DFT results

Mg2TaPt3 in P4/mmm | PBEsol | density of states within about 0.2 eV of the Fermi energy 0.407 states/eV per atom | isotropic shear modulus μ (Hill approximation) 84.11 GPa | Hill Young's modulus E_H 215.2 GPa | elastic stiffness constant C11 308.3 GPa | elastic stiffness constant C12 77.84 GPa | elastic stiffness constant C13 121.0 GPa
Y4Ru3In in P4/mmm, on the lattice of Sc4Ru3In | HSE06 | density of states within about 0.2 eV of the Fermi energy 0.376 states/eV per atom
InSn in Pm-3m | LDA | density of states within about 0.2 eV of the Fermi energy 0.526 states/eV per atom | ⟨v_F⟩ 13.15 10⁵ m/s
AgSnBi in F-43m | TM | density of states within about 0.2 eV of the Fermi energy 0.343 states/eV per atom | ⟨v_F⟩ 6.045 10⁵ m/s
RbMoTeO6 in P312, uniaxially strained by +0.5% along [0001] | HSE06 | density of states within about 0.2 eV of the Fermi energy 0.167 states/eV per atom
TaPd in P4/nmm, +3% (001) biaxial strain | HSE06 | density of states within about 0.2 eV of the Fermi energy 0.358 states/eV per atom | ⟨v_F⟩ 6.052 10⁵ m/s | E(ε) − E(0) 27.87 meV/atom | average in-plane stress (tensile positive) 8.991 GPa
CaCu3Si in I4mm, at the lattice parameters of CaPt3Si | mBEEF | density of states within about 0.2 eV of the Fermi energy 0.454 states/eV per atom
Hf3TaN4 in Pmm2 | rev-vdW-DF2 | density of states within about 0.2 eV of the Fermi energy 0.316 states/eV per atom
MgLaCu2Ge2 in P-3m1 | BLYP | density of states within about 0.2 eV of the Fermi energy 0.438 states/eV per atom
ZrPtGa in P6_3/mmc, uniaxially strained by -0.75% along [11-20] | r2SCAN+SOC | density of states within about 0.2 eV of the Fermi energy 0.593 states/eV per atom | E(ε) − E(0) 0.650 meV/atom | uniaxial stress (+ tensile, − compressive) -1.585 GPa
Mn3FeNi2 in P4/mmm, -3% biaxial strain in the (110) plane | vdW-DF-cx (remark: doubtful: the cells may be in different spin or electronic states, so their differences needn't come from the stated change) | density of states within about 0.2 eV of the Fermi energy 0.927 states/eV per atom | spin polarisation near the Fermi level 18.72 % | maximum site-projected spin moment 3.296 μ_B
TiPdNiGa in F-43m, at the lattice parameters of TiPdNiAl | LDA (VWN) | density of states within about 0.2 eV of the Fermi energy 0.844 states/eV per atom | ⟨v_F⟩ 2.809 10⁵ m/s | maximum site-projected spin moment 0.000 μ_B
ZrNbTi2N4 in Pmm2 | LDA | density of states within about 0.2 eV of the Fermi energy 0.458 states/eV per atom
SrLaZnIn in F-43m, on the lattice of CaLaZnIn | r2SCAN | density of states within about 0.2 eV of the Fermi energy 0.605 states/eV per atom | ⟨v_F⟩ 3.516 10⁵ m/s | free-carrier plasma energy averaged over all directions 2.723 eV | ρ_0λ averaged over transport directions 29.88 10⁻¹⁶ Ω m²
D019 YMg3 in P63/mmc | HSE06 | density of states within about 0.2 eV of the Fermi energy 0.637 states/eV per atom
Hf2TiSe4Te2 in P3m1, +2.25% shear strain between [11-20] and [0001] | r2SCAN+D3(BJ) | density of states within about 0.2 eV of the Fermi energy 0.218 states/eV per atom | E(ε) − E(0) 0.460 meV/atom | shear stress τ 0.251 GPa
Mg2PtPd in P4/mmm | HSE06 | density of states within about 0.2 eV of the Fermi energy 0.184 states/eV per atom | ⟨v_F⟩ 13.10 10⁵ m/s | isotropic shear modulus μ (Hill approximation) 57.32 GPa | Hill Young's modulus E_H 147.6 GPa | elastic stiffness constant C11 203.0 GPa | elastic stiffness constant C12 57.18 GPa
InB3P3Sb in P3m1 | PBEsol | density of states within about 0.2 eV of the Fermi energy 0.184 states/eV per atom | isotropic shear modulus μ (Hill approximation) 61.48 GPa | Hill Young's modulus E_H 155.2 GPa | elastic stiffness constant C11 176.6 GPa | elastic stiffness constant C12 77.91 GPa | elastic stiffness constant C13 50.11 GPa
ordered MoGe0.5Si1.5 in C2, at the lattice parameters of Ti2GeSi3 | HSE03+SOC | density of states within about 0.2 eV of the Fermi energy 0.064 states/eV per atom
NbMo2Ir in Ama2 | PBEsol | density of states within about 0.2 eV of the Fermi energy 1.070 states/eV per atom | isotropic shear modulus μ (Hill approximation) 116.5 GPa | Hill Young's modulus E_H 306.9 GPa | polycrystalline Poisson's ratio ν (Hill average) 0.317 | polycrystalline P-wave velocity 5.854 km/s | polycrystalline transverse sound velocity 3.028 km/s
Mg2LuAg in F-43m | r2SCAN | density of states within about 0.2 eV of the Fermi energy 0.531 states/eV per atom | ⟨v_F⟩ 5.313 10⁵ m/s | isotropic shear modulus μ (Hill approximation) 27.77 GPa | Hill Young's modulus E_H 72.07 GPa | elastic stiffness constant C11 76.06 GPa | elastic stiffness constant C12 50.98 GPa
Ti2GaB6 in R-3m | PBEsol | density of states within about 0.2 eV of the Fermi energy 0.196 states/eV per atom | isotropic shear modulus μ (Hill approximation) 173.1 GPa | Hill Young's modulus E_H 414.9 GPa | elastic stiffness constant C11 537.3 GPa | elastic stiffness constant C12 151.6 GPa | elastic stiffness constant C13 85.40 GPa
Ca2Pd4SiGeSb2 in Amm2 | HSE06 | density of states within about 0.2 eV of the Fermi energy 0.327 states/eV per atom
ordered Ta1.5Nb0.5Mo in P4/mmm | HISS | density of states within about 0.2 eV of the Fermi energy 0.761 states/eV per atom